DFT results

DFT-PBEsol gives RuAg₄Cu₅ (P3m1) a formation enthalpy of 0.18 eV per atom. DFT-r2SCAN predicts that LiY₂RuO₆ (C2/m) (remark: doubtful: it includes the strain energy of another functional's geometry) has a formation enthalpy of -2.72 eV per atom. DFT (LDA) gives MgPb₄S₅ (R3̄m) (remark: doubtful: it includes the strain energy of another functional's geometry) a formation enthalpy of -0.86 eV per atom. DFT-PBEsol gives CsAg₂OCl (P4/mmm) a formation enthalpy of -0.60 eV per atom. DFT (LDA) gives VF₃Cl (Pm3̄m) (remark: doubtful) a formation enthalpy of -2.09 eV per atom. PET-OMat-S (machine-learned potential) gives Ti₄NbMo₅ (P4/mmm) a formation enthalpy of -0.04 eV per atom. DFT (LDA) gives MgCd₂Ni₂O₅ (Cm) (remark: doubtful: it includes the strain energy of another functional's geometry) a formation enthalpy of -1.36 eV per atom. rMS-RPBEl gives Ce₂MoO₆ (I4̄2m) a formation enthalpy of -2.67 eV per atom. SCAN+rVV10 gives EuLiP (P6₃/mmc) a formation enthalpy of -1.18 eV per atom. DFT-r2SCAN predicts that MgTi₃Fe₈ (R3m) (remark: doubtful) has a formation enthalpy of -0.15 eV per atom. DFT-r2SCAN gives Sc₅BSn₃ (P6₃/mcm) a formation enthalpy of -0.70 eV per atom. DFT-PBEsol gives Hf₂SiGeO₈ (Pmma) a formation enthalpy of -2.75 eV per atom. PET-OMAD-S (machine-learned potential) gives AgIn (P4mm) (Cmm2 symmetry before relaxation) a formation enthalpy of 0.01 eV per atom. MACE-MPA-0+D3(BJ) (machine-learned potential) gives BaSr₂Bi₂O₆ (I4/mmm) a formation enthalpy of -2.21 eV per atom. optB88-vdW predicts that In₃Al₂As₅ (R3m) (remark: doubtful: it includes the strain energy of another functional's geometry) has a formation enthalpy of -0.36 eV per atom. DFT-PBEsol predicts that CaLaLiSSe₂ (Cmcm) has a formation enthalpy of -1.80 eV per atom. PET-OMAD-S (machine-learned potential) predicts that In₂AlAs₃ (P3̄m1) has a formation enthalpy of -0.10 eV per atom. DFT-r2SCAN predicts that Ta3W3Ti2 (Immm) has a formation enthalpy of -0.04 eV per atom. DFT-PBEsol predicts that SrBa₂As₂ (P3̄m1) has a formation enthalpy of -1.07 eV per atom. rSCAN gives V3GaC (Cmcm) (remark: doubtful: it includes the strain energy of another functional's geometry) a formation enthalpy of -0.51 eV per atom. DFT-HSE06 predicts that MgLa₂Cu₃Al₄ (P4̄m2) has a formation enthalpy of -0.38 eV per atom. OFR2 gives vanadium digermanide (VGe₂) (Fddd) a formation enthalpy of -0.11 eV per atom. SevenNet-0 (machine-learned potential) gives Y₅Pb₂O₁₂ (C2/m) a formation enthalpy of -2.59 eV per atom. DFT-r2SCAN predicts that MnZnF4 (Pnc2) (remark: not the ground state) has a formation enthalpy of -2.74 eV per atom. TM predicts that Cs6AgAuO2 (P-6m2) has a formation enthalpy of -0.63 eV per atom. DFT-r2SCAN gives Pt₄Te (P4̄2₁c) a formation enthalpy of 0.05 eV per atom. LAK predicts that Y₃HfO (Pm3̄m) has a formation enthalpy of -1.08 eV per atom. PET-OMAD-S (machine-learned potential) predicts that Pd₅Au₄ (C2/m) has a formation enthalpy of -0.08 eV per atom. optB86b-vdW gives GeSb2S2Te2 (Pmm2) (remark: doubtful: it includes the strain energy of another functional's geometry) a formation enthalpy of -0.11 eV per atom. r²SCAN+rVV10 gives Ag5Mn2Sb (I4mm) (remark: doubtful: it includes the strain energy of another functional's geometry) a formation enthalpy of 0.05 eV per atom. DFT-HSE06 gives Ga2AlB2P5 (R3m) (remark: doubtful: it includes the strain energy of another functional's geometry) a formation enthalpy of -0.28 eV per atom. WC gives AuCuS (Cmcm) (remark: doubtful: it includes the strain energy of another functional's geometry) a formation enthalpy of -0.06 eV per atom.